Simulation summary

r²SCAN+rVV10 run on AgSi3As5 (space group P21/m) finished: V/N = 21.8 Å³/atom
r2SCAN meta-GGA run on hexagonal C2 Hf2 N1 Ta1 (space group P6_3mc, hexagonal) finished: crystal density = 13.62 g/cm^3, formation energy ΔE_cp relative to the most competing phases = 48 meV/atom, energy of cohesion = 8.05 eV/atom, N(E_F) = 0.25 per eV per atom
HSE06 hybrid DFT run on orthorhombic Be2 N2 O1 Si1 (space group Cmc2_1, orthorhombic) finished: calculated energy band gap = 7.12 eV
r2SCAN meta-GGA run on monoclinic Mn-Pd-Pt compound Mn5PdPt4 (space group C2/m, monoclinic) finished: B_0 = 174 GPa
PBEsol+DMFT at 600 K with a fixed double counting, paramagnetic run on Mn2MoIn (space group Fm-3m), double counting: fixed, bands: pbesol, kelvin: 600 finished: charge gap of the paramagnetic DMFT solution = 0.0 eV, m*/m_DFT from DMFT = 2.38, DMFT Sommerfeld coefficient per mole of formula units = 37.8 mJ/(mol K²), largest dynamically screened local magnetic moment along a single axis in the paramagnetic phase (DMFT) = 1.19 μ_B, maximum DMFT instantaneous local moment √⟨m_z²⟩ = 2.36 μ_B
r²SCAN+rVV10 run on PtSn3O5 (space group Pm) finished: crystal density = 9.01 g/cm^3, formation energy ΔE_cp relative to the most competing phases = 55 meV/atom, energy of cohesion = 5.07 eV/atom, N(E_F) = 0.07 per eV per atom
r2SCAN meta-GGA run on tetragonal titanium tungsten manganese boride TiW2Mn4B4 (space group I4/mmm, tetragonal) finished: crystal density = 9.88 g/cm^3, energy of cohesion = 5.62 eV/atom, N(E_F) = 0.548 per eV per atom
PBEsol+DMFT at 600 K with no U on the anions, paramagnetic run on cubic SrTcO3, double counting: following, bands: pbesol, kelvin: 600 finished: charge gap of the paramagnetic DMFT solution = 0.0 eV, m*/m_DFT from DMFT = 1.62, DMFT Sommerfeld coefficient per mole of formula units = 11.9 mJ/(mol K²), largest dynamically screened local magnetic moment along a single axis in the paramagnetic phase (DMFT) = 0.69 μ_B, maximum DMFT instantaneous local moment √⟨m_z²⟩ = 1.79 μ_B
r²SCAN+rVV10 run on monoclinic F6 O1 Si1 Ti1 (space group Cc, monoclinic) finished: heat of formation = -3.46 eV/atom
r2SCAN meta-GGA run on orthorhombic P3 Pd1 Si2 (space group Imm2, orthorhombic) finished: crystal density = 3.86 g/cm^3, formation energy ΔE_cp relative to the most competing phases = 20 meV/atom, energy of cohesion = 4.24 eV/atom, N(E_F) = 0.12 per eV per atom
r2SCAN meta-GGA run on monoclinic copper indium oxide Cu3InO6 (space group C2/m, monoclinic) (remark: the magnetic order is undecided) finished: largest atomic magnetic moment = 0.60 μ_B, magnetization = 0.13 T, absolute spin polarisation at the Fermi level = 14 %, energy advantage of parallel spin alignment over the best alternative arrangement = -11 meV per magnetic atom
r²SCAN+rVV10 run on Tl2V2O7 (space group Fd-3m) finished: V/N = 11.7 Å³/atom